compound; symmetry; system; functional; result; lab value
antifluorite SnMg2; -; at 4.5 GPa; r²SCAN; computed band gap 0.33 eV; SnMg2 (antifluorite, Fm-3m) at ambient pressure: band gap 0.36 eV (0 K)
ordered GaTe0.25Se0.625S0.125; P3m1; -1.5% uniaxial strain along [11-20], other dimensions held; PBE+D3(BJ); "mean distance to the nearest neighbour 2.474 Å; shortest distance from Ga to its first shell of neighbours 2.408 Å; longest distance from Ga to its first shell of neighbours 2.612 Å"; -